Computed values

compound & case & functional & remark & quadrupole coupling C_Q of ¹⁷O [MHz] \\
\hline
amorphous InGaZnO4 & O atom (bonded to 1 In and 2 Zn; to 1 In and 3 Zn without the defect; 3.34 Å from the defect) at interstitial H (charge -1; as a hydroxyl; nearest metals Zn at 2.3 Å, Ga at 2.4 Å, Zn at 2.6 Å, Ga at 2.7 Å and Zn at 2.7 Å) & LAK on r2SCAN geometries & such values missed their lab check; a learned potential made the glass; the structure isn't a minimum in HSE06; it may ionize in a larger cell; metals trap two of the electrons, and in HSE06 such forms are almost never as stable as charge +1; includes a lasting rearrangement of the glass & 2.79 \\
amorphous indium gallium zinc oxide with an atomic ratio of In:Ga:Zn = 3:1:2 & O atom (bonded to 3 In at 2.01 to 2.21 Å), defect-free, melt-quenched sample 5 & HSE06 on r2SCAN geometries & such values missed their lab check; a learned potential made the glass & 4.61 \\